{"compound": "F-43m SiGe(110) on Pmc21 InGaN2(100) [wurtzite (11-20)]", "method": "r2SCAN+rVV10", "W_sep [J/m2]": 2.17, "shortest film–substrate distance [angstrom]": 1.72, "interface dipole potential step ΔV [eV]": 0.93}